At the r2SCAN+D3(BJ) level, trigonal TiP₂O₆F₂ (space group P-3, trigonal) (remark: doubtful: two programs disagree under rVV10) shows a hole mass (harmonic mean over directions) of 3.664 m_e.

According to r²SCAN, Zn2InPN4 (space group I-4) (remark: doubtful) has a hole mass (harmonic mean over directions) of 0.969 m_e.